DFT results

We ran DD-PBE0 on HSE06 geometries on F on O's site next to interstitial F in InGaZnO4 (P2/m) (Ga and Zn ordered in rows, charge +1, spin 1/2, on the O site with 2 Ga and 2 Zn at a mean 1.99 Å, about C1 symmetry, nucleus: Ga with 5 O at 1.89 to 2.09 Å, 3.5 Å from the atom with the most spin) (remark: the isotropic part lacks core polarization) and found that its isotropic ⁶⁹Ga hyperfine coupling a is -55.2 MHz and its axial ⁶⁹Ga hyperfine coupling b (A∥ = a + 2b) is 1.77 MHz.

When the point defect Ga<sub>N</sub> in GaN (gallium nitride) (charge -1, spin 1/2, about Cs symmetry, nucleus: Ga with 4 N at 1.92 to 1.96 Å, 4.99 Å from the atom with the most spin, mean of 2 alike) is calculated with DD-PBE0 on HSE06 geometries (remark: the isotropic part lacks core polarization), the isotropic ⁶⁹Ga hyperfine coupling a is 37.6 MHz and the axial ⁶⁹Ga hyperfine coupling b (A∥ = a + 2b) is 2.88 MHz.

We ran PBEsol on HSE06 geometries on the point defect N<sub>O</sub> in monoclinic gallium oxide (charge +2, spin 1/2, on the O site with 3 Ga at a mean 1.91 Å, about C1 symmetry, nucleus: Ga with 3 O at 1.81 to 1.84 Å and 1 N at 1.95 Å, 1.95 Å from the atom with the most spin) (remark: the isotropic part lacks core polarization) and found that its isotropic ⁶⁹Ga hyperfine coupling a is -75.3 MHz and its axial ⁶⁹Ga hyperfine coupling b (A∥ = a + 2b) is 3.26 MHz.

We ran HSE06 on the point defect Ga<sub>i</sub> in GaP (gallium phosphide) (charge +2, spin 1/2, about Td symmetry, nucleus: Ga with 4 P at 2.41 Å and 6 Ga at 2.87 Å, part of the defect and with the most spin) (remark: the isotropic part lacks core polarization) and found that its isotropic ⁶⁹Ga hyperfine coupling a is 4460 MHz and its axial ⁶⁹Ga hyperfine coupling b (A∥ = a + 2b) is 0.00 MHz.

When interstitial N in zinc-blende GaAs (F-43m) (charge 0, spin 1/2, about C2v symmetry, nucleus: Ga with 4 As at 2.46 to 2.49 Å, 6.28 Å from the atom with the most spin, mean of 2 alike) is calculated with HSE06 (remark: the isotropic part lacks core polarization), the isotropic ⁶⁹Ga hyperfine coupling a is 26.7 MHz and the axial ⁶⁹Ga hyperfine coupling b (A∥ = a + 2b) is 2.14 MHz.

When a Ga<sub>Si</sub>-Sn<sub>Si</sub> pair in Si (silicon) (charge 0, spin 1/2, about C3v symmetry, nucleus: Ga with 3 Si at 2.36 to 2.37 Å and 1 Sn at 2.66 Å, part of the defect, 2.66 Å from the atom with the most spin) is calculated with HSE06 (remark: probably depends on the cell's size; the isotropic part lacks core polarization), the isotropic ⁶⁹Ga hyperfine coupling a is -11.5 MHz and the axial ⁶⁹Ga hyperfine coupling b (A∥ = a + 2b) is 41.3 MHz.